| Crystal | Space group | System | Method | Remark | Result |
|---|---|---|---|---|---|
| CF2Mo2 | P-3m1, No. 164 | - | r2SCAN+rVV10 | - | density 6.79 g/cm³; cohesive energy 5.53 eV/atom |
| Ca2Ti2O5Cl2 | I4/mmm | - | HSE06 hybrid DFT | - | calculated band gap 3.66 eV |
| La3O12Ti4 | Im-3, No. 204 | - | GGA-PBE | - | bulk modulus 180 GPa |
| Cu2Mn3Te4 | I-42m, No. 121 | - | r2SCAN+rVV10 | - | density 5.80 g/cm³; energy above competing phases 48 meV/atom; cohesive energy 3.54 eV/atom |
| Cu2NbS4Tl | Ama2, No. 40 | - | DD-r2SCANH with spin-orbit coupling | - | excess of the least direct gap over the band gap by DD-r2SCANH 0.00 eV |
| V4HO5 | P2/c | - | r2SCAN+U | - | largest atomic moment 1.73 μB; magnetisation 0.00 T; lead of parallel spins over the best other order -35 meV per magnetic atom |
| Pd2Tl | P63/mmc, No. 194 | - | r2SCAN meta-GGA | - | density 13.21 g/cm³; energy above competing phases 45 meV/atom; cohesive energy 3.64 eV/atom; states at Fermi level 0.32 per eV per atom |
| CoIr3O14Pr4 | R-3m, No. 166 | no spin | r2SCAN+U | - | shear modulus 80.5 GPa; Young's modulus 213 GPa |
| HfScTi | P-6m2, No. 187 | - | GGA-PBE | - | density 7.18 g/cm³; energy above competing phases 87 meV/atom; cohesive energy 5.19 eV/atom; states at Fermi level 1.18 per eV per atom |
| CaHfTa2O8 | P2 | - | r2SCAN meta-GGA | - | net moment 0.00 μB per atom |
| Tl4Ca3F12 | R-3m | - | r2SCAN meta-GGA | - | volume 18.4 Å³ per atom |
| LiNSr | P42/mmc, No. 131 | - | AFQMC on cohesion (against r2SCAN) | - | correction by AFQMC to the cohesive energy -0.04 eV per atom |
| Ti2Ir6B | Fm-3m | - | GGA-PBE | - | energy of formation -0.70 eV per atom |
| GdMnO4 | P4/nmm, No. 129 | - | r2SCAN+U | the magnetic order is undecided | net moment 0.00 μB per atom |
| Mn6O9Y2 | P-31m, No. 162 | u: 6.2, double counting: following, kelvin: 600 | PBEsol+DMFT at 600 K with U = 6.2 eV | - | magnetic ions' share of the states at the poorer edge of the gap by DMFT, taken as 0 if there is no gap or a wide band sets it 0.0 % |
| VNiP | P4/nmm | - | r2SCAN meta-GGA | - | energy of formation -0.76 eV per atom |